DFT results

[PBEsol] Au5Cu (space group P2/m, monoclinic): formation energy per atom = -0.01 eV/atom
[PBEsol] BaCd2P2 (space group P-3m1, trigonal), biaxially strained by -1.5% in the (11-20) plane: average volume per atom = 24.2 Å^3/atom